First-principles data

formula, system, method, CBM depth below vacuum [eV]
Bi, nanosheet, HSE06@PBE, 3.4